First-principles data

Compound	Symmetry	System	Theory	Calculated largest E_g near the Fermi energy [eV]	Calculated HOMO-LUMO gap [eV]
CdZn₃Sn₂O₈	R3̄m	neutral vacant Zn site, periodic cell with 28 atoms	r2SCAN+D3(BJ)	0.875	0.000